Computed values

According to AM05, α-quartz SiO2 [P3221] (remark: doubtful: it includes the strain energy of another functional's geometry) has a relative total energy (P43212 phase taken as zero) of -17.47 meV atom⁻¹.